{"compound": "4H-SiC", "space_group": "No. 186", "system": "interstitial phosphorus, 4H polytype, charge +1", "method": "HSE06 (partly with r²SCAN force constants) + T-matrix", "remark": "not checked against measurements; the defect's scattering is probably a little low; a weak resonance can come from the cell's size; from a small supercell, whose images affect the defect strongly", "resonant phonon-scattering frequency [THz]": 4.9}
{"compound": "α-Ga2O3", "space_group": "No. 167", "system": "vacant O lattice site, neutral", "method": "PBEsol (partly with r²SCAN force constants) + T-matrix", "remark": "not checked against measurements; the change in the bonds probably reaches beyond the atoms calculated; a lower structure may have been missed; this charge state may not be the stable one", "resonant phonon-scattering frequency [THz]": 1.5}